Crystal	Symmetry	Method	Result
K₃Rh₅Te₁₀	Cm	DFT-r2SCAN	formation energy from the elements -0.7 eV per atom
Ba₂SiTe₄	P2₁/m	DFT-r2SCAN	cell volume per atom 38 Å³/atom